DFT results

At the DFT (r2SCAN) level, Sc<sub>2</sub>PtGe in P2<sub>1</sub>/m shows a density of 7.78 g/cm³, an energy above competing phases of -25 meV/atom, a cohesive energy of 5.55 eV/atom and a states at Fermi level of 0.12 per eV per atom.
According to DFT (r2SCAN), perovskite MnVO3 in Pnma has a density of 5.21 g/cm³, an energy above competing phases of 53 meV/atom, a cohesive energy of 5.64 eV/atom and a states at Fermi level of 0.26 per eV per atom.
According to DFT (r2SCAN), Li<sub>2</sub>Ti<sub>4</sub>O<sub>9</sub> in P-3c1 has a density of 3.85 g/cm³, an energy above competing phases of 5 meV/atom and a cohesive energy of 6.30 eV/atom.
According to DFT (r2SCAN), Zr<sub>2</sub>ZnC in Cmcm has a density of 6.59 g/cm³, an energy above competing phases of 11 meV/atom, a cohesive energy of 5.80 eV/atom and a states at Fermi level of 0.37 per eV per atom.
At the DFT (r2SCAN) level, Ta<sub>3</sub>SiC in Cmcm shows a density of 13.67 g/cm³, an energy above competing phases of 12 meV/atom, a cohesive energy of 7.91 eV/atom and a states at Fermi level of 0.40 per eV per atom.
At the r2SCAN+U level, RaCu2O3 in Cmmm shows a density of 7.00 g/cm³ and an energy above competing phases of 14 meV/atom.
According to DFT (r2SCAN), LaRhAl<sub>6</sub> in P4/mmm has a density of 4.36 g/cm³, an energy above competing phases of 17 meV/atom, a cohesive energy of 4.46 eV/atom and a states at Fermi level of 0.28 per eV per atom.
At the DFT (r2SCAN) level, tristrontium diarsenate in R-3m shows a density of 4.96 g/cm³, an energy above competing phases of -162 meV/atom and a cohesive energy of 5.12 eV/atom.
At the DFT (r2SCAN) level, ZnIn<sub>2</sub>SnP<sub>4</sub> in I-4 shows a density of 4.64 g/cm³, an energy above competing phases of 3 meV/atom and a cohesive energy of 3.20 eV/atom.
At the DFT (r2SCAN) level, MnAuSe<sub>4</sub> in P2/m shows a density of 6.75 g/cm³, an energy above competing phases of 31 meV/atom, a cohesive energy of 3.14 eV/atom and a states at Fermi level of 0.23 per eV per atom.
At the DFT-PBEsol level, Ni<sub>3</sub>Sn<sub>4</sub> in C2/m shows a density of 8.84 g/cm³, an energy above competing phases of -15 meV/atom and a states at Fermi level of 0.40 per eV per atom. Experimentally, it has a density of 8.64 g/cm³.
According to DFT (r2SCAN), La<sub>4</sub>PdCu<sub>3</sub> in Pmm2 has a density of 7.00 g/cm³, an energy above competing phases of 16 meV/atom, a cohesive energy of 4.26 eV/atom and a states at Fermi level of 0.83 per eV per atom.
According to DFT (r2SCAN), PrIr3Al2 in P6/mmm has a density of 12.32 g/cm³, an energy above competing phases of 31 meV/atom and a states at Fermi level of 0.54 per eV per atom.
According to DFT (r2SCAN), Sr4FeO6 in R-3c has a density of 5.22 g/cm³ and a cohesive energy of 5.22 eV/atom.
According to DFT (r2SCAN), CsAsTeO<sub>6</sub> in P312 has a density of 4.75 g/cm³, an energy above competing phases of -40 meV/atom and a cohesive energy of 3.94 eV/atom.
At the DFT (r2SCAN) level, Sc<sub>5</sub>O<sub>7</sub> in C2/m shows a density of 3.79 g/cm³, an energy above competing phases of 66 meV/atom, a cohesive energy of 7.02 eV/atom and a states at Fermi level of 0.14 per eV per atom.
According to DFT (r2SCAN), scheelite-type yttrium vanadate in I4<sub>1</sub>/a has a density of 4.78 g/cm³, an energy above competing phases of 24 meV/atom and a cohesive energy of 6.63 eV/atom. In the lab, YVO4 (I41/amd) shows a density of 4.22 g/cm³ (298 K).
According to r2SCAN+rVV10, Rb<sub>2</sub>InGe<sub>4</sub>As<sub>7</sub> in P2<sub>1</sub>/m has a density of 4.94 g/cm³, an energy above competing phases of 8 meV/atom and a cohesive energy of 3.29 eV/atom.
At the DFT (r2SCAN) level, AgZnGaTe<sub>3</sub> in Cm shows a density of 5.77 g/cm³, an energy above competing phases of 17 meV/atom and a cohesive energy of 2.73 eV/atom.
At the DFT (r2SCAN) level, V<sub>4</sub>W<sub>3</sub>Al in Im-3m shows a density of 11.32 g/cm³, an energy above competing phases of 27 meV/atom, a cohesive energy of 5.93 eV/atom and a states at Fermi level of 0.35 per eV per atom.
At the DFT (r2SCAN) level, Sc6ZrS8 in Fm-3m shows a density of 3.67 g/cm³, an energy above competing phases of 38 meV/atom, a cohesive energy of 5.68 eV/atom and a states at Fermi level of 0.48 per eV per atom.
At the DFT (r2SCAN) level, Fe<sub>8</sub>Ni in I4/mmm shows a density of 8.02 g/cm³, an energy above competing phases of -3 meV/atom, a cohesive energy of 4.71 eV/atom and a states at Fermi level of 0.41 per eV per atom.
According to r2SCAN+U, Ba<sub>4</sub>Cu<sub>2</sub>Sc<sub>2</sub>O<sub>9</sub> in Fmmm has a density of 5.54 g/cm³ and an energy above competing phases of 6 meV/atom.
At the DFT (r2SCAN) level, TbCuS<sub>2</sub> in P2<sub>1</sub>/c shows a density of 6.38 g/cm³ and an energy above competing phases of -20 meV/atom.